Simulation summary

When the aqueous cleavage of the Si-O bond of Si(CH(CH3)2)(OH)2-OSiH3 (a cluster model of a low-k film or a silane's monolayer) by water (3 further explicit waters, in pure water, associative path) is calculated with ωB97M-V/C-PCM//B3LYP-D4 (remark: this method missed its lab check; in ωB97M-V/SMD it lies below a neighboring minimum, so is no barrier from that side), the free energy of TS1 with respect to the isolated reactants at 25 °C (Si–O formation with 2 H transfers) is 111.6 kJ mol⁻¹ and the Gibbs energy of the Si–O cleavage/H-transfer transition state TS2 at 25 °C relative to the reactants at infinite separation is 113.9 kJ mol⁻¹.
We ran DLPNO-CCSD(T)/CBS//B3LYP-D4 plus ωB97M-V/SMD solvation on Si–Ge bond cleavage in SiH2(OH)-GeH3 (a cluster model of SiGe) by F⁻ in aqueous solution (3 additional explicit water molecules, 1 M etchant, associative mechanism) (remark: this method missed its lab check; no saddle was found, so a constrained structure stands in for it) and found that its Gibbs energy of activation Δ‡G for TS1 measured from the isolated reactants (formation of the Si-F bond, 25 °C) is 51.4 kJ mol⁻¹.
When the cleavage of the Si–O bond by aqueous OH⁻ in the SiF3-OSiF3 cluster model of SiO2 (3 additional explicit water molecules, 1 M etchant, associative mechanism) is calculated with PBE0-D3(BJ)/SMD//B3LYP-D4 (remark: this method missed its lab check; no saddle was found, so a constrained structure stands in for it; in ωB97M-V/SMD it lies below a neighboring minimum, so is no barrier from that side), the Gibbs energy of activation Δ‡G for TS1 measured from the isolated reactants (formation of the Si-O bond, 25 °C) is 38.1 kJ mol⁻¹.
When the aqueous cleavage of the Si-Ge bond of SiH2(GeH3)-GeH3 (a cluster model of SiGe) by water (3 further explicit waters, in pure water, associative path) is calculated with LC-ωPBE-D3(BJ)/SMD//B3LYP-D4 (remark: this method missed its lab check; in ωB97M-V/SMD it lies below a neighboring minimum, so is no barrier from that side), the free energy of TS1 with respect to the isolated reactants at 25 °C (Si–O formation with 2 H transfers) is 116.6 kJ mol⁻¹.
We ran ωB97M-V/SMD//B3LYP-D4 on H3PO4-assisted hydrolysis of the Si–N bond in the silicon nitride cluster model Si(NHSiH3)2F-NHSiH3 in aqueous solution (3 additional explicit water molecules, 1 M etchant, associative mechanism) (remark: this method missed its lab check; the vibrations don't confirm a saddle) and found that its Gibbs energy of activation Δ‡G for TS1 measured from the isolated reactants (formation of the Si-O bond, 25 °C) is 42.1 kJ mol⁻¹.
When Ge–Ge bond cleavage in Ge(GeH3)(OH)2-GeH3 (Ge cluster model) by H2O, assisted by NH3, in aqueous solution (3 additional explicit water molecules, 1 M etchant, associative mechanism) is calculated with ωB97M-V/C-PCM//B3LYP-D4 (remark: this method missed its lab check; in ωB97M-V/SMD it lies below a neighboring minimum, so is no barrier from that side), the activation free energy ΔG‡ from the isolated reactants to TS1 at 25 °C (H transfer with formation of the Ge-O bond) is 49.5 kJ mol⁻¹.
We ran ωB97M-V/SMD//B3LYP-D4 on Si-Ge bond breaking by H2O in the water-solvated SiH2(OH)-GeH3 cluster model of SiGe (associative reaction in pure water with 3 more waters included explicitly) (remark: this method missed its lab check; in ωB97M-V/SMD it lies below a neighboring minimum, so is no barrier from that side) and found that its free energy of TS1 with respect to the isolated reactants at 25 °C (Si–O formation with 2 H transfers) is 83.0 kJ mol⁻¹ and its G(TS2) − G(separated reactants) for the Si–Ge bond-breaking step at 25 °C is 83.7 kJ mol⁻¹.
We ran r2SCAN-D4/SMD//B3LYP-D4 on the aqueous-phase H2O2/HCl oxidation of the Si–Si bond in a Si(SiH3)F2-SiH3 cluster representing silicon (3 additional explicit water molecules, 1 M preassociated etchant, stepwise oxidation) (remark: this method missed its lab check; in ωB97M-V/SMD it lies below a neighboring minimum, so is no barrier from that side) and found that its activation free energy ΔG‡ from the isolated reactants to TS1 at 25 °C (H transfer with formation of the Si-O bond) is 38.8 kJ mol⁻¹.
We ran PBE0-D3(BJ)/SMD//B3LYP-D4 on the aqueous cleavage of the Si-Si bond of SiH(SiH3)2-SiH3 (a cluster model of silicon) by water (helped by H3PO4) (3 further explicit waters, etchant at 1 mol/L, associative path) (remark: this method missed its lab check; in ωB97M-V/SMD it lies below a neighboring minimum, so is no barrier from that side) and found that its free energy of TS1 with respect to the isolated reactants at 25 °C (Si–O formation with 2 H transfers) is 132.0 kJ mol⁻¹.
We ran PBE0-D3(BJ)/SMD//B3LYP-D4 on the oxidation of the Ge–Ge bond in the Ge model cluster Ge(GeH3)2F-GeH3 by aqueous H2O2 (multistep oxidation in 1 M etchant with 3 extra explicit solvent waters) (remark: this method missed its lab check; in ωB97M-V/SMD it lies below a neighboring minimum, so is no barrier from that side) and found that its free energy of TS1 with respect to the isolated reactants at 25 °C (Ge–O formation with 2 H transfers) is 71.1 kJ mol⁻¹.
When the aqueous oxidation of the Ge-Ge bond of Ge(GeH3)3-GeH3 (a cluster model of germanium) by HO2⁻ (3 further explicit waters, etchant at 1 mol/L, multistep oxidation) is calculated with PBE0-D3(BJ)/SMD//B3LYP-D4 (remark: this method missed its lab check; no saddle was found, so a constrained structure stands in for it), the TS1 Gibbs energy minus the sum of the isolated reactant Gibbs energies (Ge-O formation, Ge-Ge scission, T = 25 °C) is 80.1 kJ mol⁻¹.
We ran r2SCAN-D4/SMD//B3LYP-D4 on aqueous-phase Si–N bond cleavage by H2O in the silicon nitride model cluster Si(NH2)2F-N(SiH3)2 (associative reaction in pure water with 3 more waters included explicitly) (remark: this method missed its lab check; in ωB97M-V/SMD it lies below a neighboring minimum, so is no barrier from that side) and found that its Gibbs energy of activation Δ‡G for TS1 measured from the isolated reactants (formation of the Si-O bond, 25 °C) is 40.6 kJ mol⁻¹, its Gibbs energy of the hydrogen-transfer transition state TS5 referenced to infinitely separated reactants at 25 °C is 4.1 kJ mol⁻¹ and its Gibbs energy of the seventh transition state relative to the separated reactants (Si-N breaks, 25 °C) is 11.6 kJ/mol.
When the aqueous oxidation of the Si-Si bond of Si(SiH3)2F-SiH3 (a cluster model of silicon) by HO2⁻ (3 further explicit waters, etchant at 1 mol/L, multistep oxidation) is calculated with PBE0-D3(BJ)/SMD//B3LYP-D4 (remark: this method missed its lab check; no saddle was found, so a constrained structure stands in for it), the Gibbs energy of activation Δ‡G for TS1 measured from the isolated reactants (formation of the Si-O bond, 25 °C) is 27.7 kJ mol⁻¹.
When Si–Ge bond oxidation in Si(GeH3)2(OH)-GeH3 (SiGe cluster model) by aqueous H2O2 (multistep oxidation in 1 M etchant with 3 extra explicit solvent waters) is calculated with ωB97M-V/SMD//B3LYP-D4 (remark: this method missed its lab check; in ωB97M-V/SMD it lies below a neighboring minimum, so is no barrier from that side), the activation free energy ΔG‡ from the isolated reactants to TS1 at 25 °C (H transfer with formation of the Si-O bond) is 75.4 kJ mol⁻¹.
When Si–Ge bond oxidation in SiH(GeH3)(OH)-GeH3 (SiGe cluster model) by aqueous H2O2 (multistep oxidation in 1 M etchant with 3 extra explicit solvent waters) is calculated with r2SCAN-D4/SMD//B3LYP-D4 (remark: this method missed its lab check; in ωB97M-V/SMD it lies below a neighboring minimum, so is no barrier from that side), the activation free energy ΔG‡ from the isolated reactants to TS1 at 25 °C (H transfer with formation of the Si-O bond) is 57.8 kJ mol⁻¹ and the ΔG of TS2 vs. separated reactants (H transfer, 25 °C) is 48.4 kJ mol⁻¹.
When OH⁻-induced rupture of the Si–H bond of SiH2F-H in aqueous media (3 additional explicit water molecules, 1 M etchant, associative mechanism) is calculated with r2SCAN-D4/SMD//B3LYP-D4 (remark: this method missed its lab check; no saddle was found, so a constrained structure stands in for it; in ωB97M-V/SMD it lies below a neighboring minimum, so is no barrier from that side), the activation free energy ΔG‡ from the isolated reactants to TS1 at 25 °C (H transfer with formation of the Si-O bond) is 28.9 kJ mol⁻¹.
We ran PBE0-D3(BJ)/SMD//B3LYP-D4 on NH3-induced Ge-H cleavage in GeH(GeH3)2-H (Ge cluster model, aqueous) (direct mechanism with no adduct intermediate, 3 additional explicit waters, etchant concentration 1 mol/L) (remark: this method missed its lab check; no saddle was found, so a constrained structure stands in for it) and found that its free energy of TS1 (forming Ge-N, breaking Ge-H) relative to isolated reactants at 25 °C is 173.1 kJ mol⁻¹.
We ran PBE0-D3(BJ)/SMD//B3LYP-D4 on the reaction of the OH⁻ ion with Si(GeH3)F2-H (a cluster model of SiGe) in water that breaks the Si-H bond (3 additional explicit water molecules, 1 M etchant, associative mechanism) (remark: this method missed its lab check; no saddle was found, so a constrained structure stands in for it) and found that its activation free energy ΔG‡ from the isolated reactants to TS1 at 25 °C (H transfer with formation of the Si-O bond) is 41.8 kJ mol⁻¹.
We ran PBE0-D3(BJ)/SMD//B3LYP-D4 on aqueous Ge-H bond hydrolysis in Ge(GeH3)2F-H (a Ge model cluster) (associative reaction in pure water with 3 more waters included explicitly) (remark: this method missed its lab check; no saddle was found, so a constrained structure stands in for it) and found that its Gibbs energy of activation Δ‡G for TS1 measured from the isolated reactants (formation of the Ge-O bond, 25 °C) is 25.7 kJ mol⁻¹.
When the aqueous cleavage of the Si-O bond of Si(C2H5)(OH)2-OSiH3 (a cluster model of a low-k film or a silane's monolayer) by water (associative reaction in pure water with 3 more waters included explicitly) is calculated with r2SCAN-D4/SMD//B3LYP-D4 (remark: this method missed its lab check; in ωB97M-V/SMD it lies below a neighboring minimum, so is no barrier from that side), the free energy of TS1 with respect to the isolated reactants at 25 °C (Si–O formation with 2 H transfers) is 88.5 kJ mol⁻¹ and the Gibbs energy of the Si–O cleavage/H-transfer transition state TS2 at 25 °C relative to the reactants at infinite separation is 95.4 kJ mol⁻¹.
We ran r2SCAN-D4/SMD//B3LYP-D4 on HF-induced Nb–N bond rupture in the oxidized niobium nitride surface model NbO(OH)2-NHNbO(OH)2 under aqueous conditions (3 additional explicit waters, etchant concentration 1 mol/L, via initial coordination of the entering group to the metal) (remark: this method missed its lab check; in ωB97M-V/SMD it lies below a neighboring minimum, so is no barrier from that side; the vibrations don't confirm a saddle; includes the metal's uptake of water; the metal may hold too few waters; forms with a further bridge, which can be much lower, were left out) and found that its activation free energy ΔG‡ from the isolated reactants to TS1 at 25 °C (H transfer with formation of the Nb-F bond) is -44.5 kJ mol⁻¹.
We ran ωB97M-V/SMD//B3LYP-D4 on Ge-Ge scission by OH⁻(aq) (Ge model cluster: GeH(GeH3)F-GeH3) (3 additional explicit water molecules, 1 M etchant, associative mechanism) (remark: this method missed its lab check; no saddle was found, so a constrained structure stands in for it) and found that its Gibbs energy of activation Δ‡G for TS1 measured from the isolated reactants (formation of the Ge-O bond, 25 °C) is 29.7 kJ mol⁻¹ and its G_rel of the second TS (Ge–Ge bond rupture, 25 °C, zero at the isolated reactants) is 59.1 kJ mol⁻¹.
When the hydrolytic cleavage by liquid water of the Si–N bond in Si(NHSiH3)(OSiH3)(OH)-NHSiH3 (a molecular model of SiO_xN_y) (associative reaction in pure water with 3 more waters included explicitly) is calculated with ωB97M-V/C-PCM//B3LYP-D4 (remark: this method missed its lab check; in ωB97M-V/SMD it lies below a neighboring minimum, so is no barrier from that side), the free energy of TS1 with respect to the isolated reactants at 25 °C (Si–O formation with 2 H transfers) is 93.7 kJ mol⁻¹, the ΔG of TS2 vs. separated reactants (H transfer, 25 °C) is 89.4 kJ mol⁻¹ and the G_rel of the 3rd TS (Si-N bond-breaking step, T = 25 °C, zero at isolated reactants) is 26.5 kJ mol⁻¹.
We ran PBE0-D3(BJ)/SMD//B3LYP-D4 on aqueous H2O2 oxidation of the Si-Ge bond in a Si(OSiH3)2(GeH3)-GeH3 cluster representing SiGe with a native oxide layer (multistep oxidation in 1 M etchant with 3 extra explicit solvent waters) (remark: this method missed its lab check; in ωB97M-V/SMD it lies below a neighboring minimum, so is no barrier from that side) and found that its activation free energy ΔG‡ from the isolated reactants to TS1 at 25 °C (H transfer with formation of the Si-O bond) is 65.8 kJ mol⁻¹.